Compound & Method & Result \\
\hline
monoclinic scandium oxide & r2SCAN meta-GGA & adhesion work on the Ag(001) surface (r2SCAN meta-GGA) 0.30 J/m^2; interfacial energy with Ag(001) (r2SCAN) 1.54 J/m^2; adhesion-to-cohesion ratio for contact with silver (001) at the r²SCAN level 0.15 \\
wurtz-stannite Cu₂HgSiSe₄(010) with a cubic ZrRu(100) overlayer & r2SCAN+rVV10 & closest atomic contact across the interface 2.61 Å; interfacial dipole energy -0.611 eV \\